Computed values

Formula; Method; Remark; Interface separation energy [J/m²]
tetragonal Bi2OS2 (001) covered by cubic VN (100); r2SCAN+rVV10; this method failed a lab check: work of separation; 0.89
tetragonal PdS (001) covered by tetragonal TaRu (101); r2SCAN+rVV10; this method failed a lab check: work of separation; 3.41